DFT results

According to HSE, Hf$_2$ZrSnO$_8$ (hafnium zirconium tin oxide) [P-42m, No. 111] has a mixing enthalpy with respect to P-43m Zr$_3$SnO$_8$ and P-43m Hf$_3$SnO$_8$ of 0.497 meV/atom. At the WC level, HfZr2SnO8 [P-42m] (remark: doubtful: it includes the strain energy of another functional's geometry) shows a mixing enthalpy with respect to P-43m Zr$_3$SnO$_8$ and P-43m Hf$_3$SnO$_8$ of 0.265 meV/atom.